DFT results

[GLLB-SC] HfZrSe4, sheet, +1.2% uniaxial strain in its plane, at right angles to a shortest lattice vector: calculated smallest direct gap = 1.157 eV
[LDA] rock-salt TiN (Fm-3m): density of states within about 0.2 eV of the Fermi level = 0.393 states/eV per atom, mean Fermi velocity = 7.434 10⁵ m/s